{"compound": "Bi4Rh4O13 (bismuth rhodium oxide)", "space_group": "No. 216", "method": "r²SCAN", "density [g/cm3]": 9.21, "formation energy with respect to competing phases [meV/atom]": 21, "cohesion energy [eV atom⁻¹]": 4.30, "density of states at the Fermi level [per eV per atom]": 0.43}
{"compound": "PbSn2GeTe4", "space_group": "Cm", "system": "temperature: 600, bands: hse06, carriers: electrons, doping: 19", "method": "phonons at Γ and the response to a field (r2SCAN+rVV10)", "zero-frequency dielectric constant ε(0) given to AMSET": 166.6, "effective polar optical phonon energy [meV]": 16}
{"compound": "KNbS2", "space_group": "P63/mmc", "method": "r2SCAN+rVV10", "shear modulus [GPa]": 52, "Young's modulus of elasticity [GPa]": 127}
{"compound": "Be4NbVN6 (beryllium niobium vanadium nitride)", "space_group": "No. 1", "method": "r²SCAN", "average volume per atom [Å3/atom]": 9.0}
{"compound": "La4Ti3O12 (lanthanum titanium oxide)", "space_group": "No. 148", "method": "r²SCAN", "compression modulus [GPa]": 165}
{"compound": "Sc2SnSe4 (scandium tin selenide)", "space_group": "No. 166", "method": "r2SCAN+rVV10 with the gap of HSE06, with independent particles", "k (film, λ = 365 nm)": 2.57, "Re(ñ) of the film at 365 nm": 4.09}
{"compound": "Cd2Mg2SeTe3", "space_group": "No. 5", "method": "HSE", "computed minimum direct band gap [eV]": 2.32}
{"compound": "Sc4Mo5C9 (scandium molybdenum carbide)", "space_group": "No. 187", "method": "r²SCAN", "shear modulus [GPa]": 122, "Young's modulus of elasticity [GPa]": 316}
{"compound": "Mo3O7F2", "space_group": "Amm2", "method": "r²SCAN", "magnetic moment per atom [μB per atom]": 0.00}
{"compound": "yttrium chromate(VI)", "space_group": "No. 21", "method": "HSE", "computed minimum direct band gap [eV]": 3.67}
{"compound": "tin monoarsenide", "space_group": "No. 194", "method": "r2SCAN+rVV10", "average volume per atom [Å3/atom]": 29.3}
{"compound": "AsNaSSi", "space_group": "No. 38", "method": "r2SCAN+rVV10", "ΔHf [eV atom⁻¹]": -0.52}